DFT results

| Crystal | System | Functional | Remark | Result |
|---|---|---|---|---|
| substrate-free HfO2 film with a thickness of 4 cation layers, cut parallel to the (100) plane of the polar Pca21 crystal | polar along c, each face carrying 2 × 2 F in place of 2 O per 25 Å² | r2SCAN+rVV10 | the same calculation in HSE06 missed its lab check; the k-mesh can miss a band edge | IP (bulk VBM, average of both sides) 9.48 eV |
| amorphous InGaZnO4 with an amorphous SiO2 overlayer | O atom (bonded to 1 Si at 1.61 Å, 1 In at 2.02 Å and 1 Zn at 2.30 Å; 2.6 Å from the defect's centre; 0.5 Å into the amorphous SiO2 from the interface) at an O vacancy with added F (charge +1; 2.1 Å into the amorphous SiO2 from the interface) in a stack | HSE06 ΔSCF | atoms' shifts narrowly missed their lab check; one small model of the interface; includes a wider rearrangement of the stack; atoms move off their sites; includes this model's interface dipole | O 1s CLS vs. mean BE inside defect-free a-InGaZnO4 0.91 eV |